Computed values

fluorinated α-Al2O3(0001), with 10.2 F per nm², ligand transfer F* + B(CH3)3 → CH3* + BF(CH3)2, which hands CH3 to a top Al atom (originally bonded to 2 O and 2 F), 1.37 nm² cell by rev-vdW-DF2//r2SCAN+rVV10 (remark: r2SCAN+rVV10 missed its lab check on barriers; a more strongly bound state lies off this path; the starting site has a lower form) → overall barrier (largest rise from any state to a later one, desorption included) 0.37 eV
H diffusing outward at the Ru(10-10) surface, weakest-bound of 7 H adatoms per supercell (10.1 atoms/nm²), from its preferred site 2.15 to 4.3 Å below the surface to its preferred subsurface site in the top 2.15 Å, others still adsorbed by r2SCAN+rVV10 on rescaled rev-vdW-DF2 geometries (remark: not checked against measurements; the saddle leads to a state with another adatom moved) → overall barrier (without zero-point energy) 0.77 eV
α-AlF3(01-12) carrying one AlF3 adspecies, ligand transfer F* + Zn(CH3)2 → CH3* + ZnF(CH3), which hands CH3 to the added Al atom (originally bonded to 5 F), 1.92 nm² surface cell by RPBE//r2SCAN+rVV10 (remark: r2SCAN+rVV10 missed its lab check on barriers; a more strongly bound state lies off this path) → overall barrier (largest rise from any state to a later one, desorption included) 0.91 eV
α-cristobalite SiO2(101) surface with a single-silanol density of 4.9 nm⁻², reaction O-Mn(iPr-amd)* + HCOOH → O-Mn(O2CH)* + HiPr-amd (co-reactant's ligand exchange; following O-H* + Mn(iPr-amd)2 → O-Mn(iPr-amd)* + HiPr-amd; the grafted Mn is bonded to one O and one OH of the surface; iPr-amd = N,N'-diisopropylacetamidinato), 1.63 nm² surface cell by HSE06-D3(BJ)//r2SCAN+rVV10 (remark: r2SCAN+rVV10 missed its lab check on barriers; no saddle was found; the barrier from the intact adsorbed state is unknown) → overall barrier (largest rise from any state to a later one, desorption included) 1.65 eV
monoclinic HfO2(001) bearing 7.6 bridging OH per nm² (hydroxylated), reaction O-H* + O-Ta(NMe2)4* → (O)2Ta(NMe2)3* + HNMe2 (later ligand exchange; following O-H* + Ta(NMe2)5 → O-Ta(NMe2)4* + HNMe2; the grafted Ta is bonded to two O and one OH of the surface), 1.06 nm² supercell by rev-vdW-DF2//r2SCAN+rVV10 (remark: r2SCAN+rVV10 missed its lab check on barriers; a higher saddle may lie on the way; other bonds change too; the path ends above the lowest product, and the step's own rise may be far lower) → overall barrier (largest rise from any state to a later one, desorption included) 0.62 eV